Within r²SCAN+rVV10, TaGa2F8 (C2/m) is found to have a density of 5.132 g/cm³, a mean distance to the nearest neighbour of 1.861 Å, a lattice constant a of 13.41 Å, a lattice constant b of 4.975 Å, a lattice constant c of 4.630 Å and a mean distance from the Ga site to its 4 nearest neighbours of 2.270 Å.